Simulation summary

With r2SCAN on HSE06 geometries, we obtain for Ca on Al's site next to Y on Al's site in α-Al2O3 [R-3c] (charge 0, spin 1/2, about C1 symmetry, nucleus: Ca with 6 O at 2.04 to 2.47 Å, part of the defect, 2.47 Å from the atom with the most spin) (remark: the isotropic part lacks core polarization) an isotropic hyperfine coupling constant a_iso of ⁴³Ca of 3.11 MHz and an anisotropic ⁴³Ca hyperfine constant b (A∥ = a + 2b) of -0.91 MHz.